Within r²SCAN+rVV10, the calcium tin selenide Ca$_3$SnSe$_4$ in #123 is found to have a highest phonon frequency of 252 cm-1, a highest longitudinal phonon frequency at gamma of 252 cm-1, a mean phonon frequency of 136 cm-1, a Debye temperature of the mean phonon frequency of 260 K, a widest phonon gap of 0 cm-1 and a zero point energy of 25.2 meV/atom.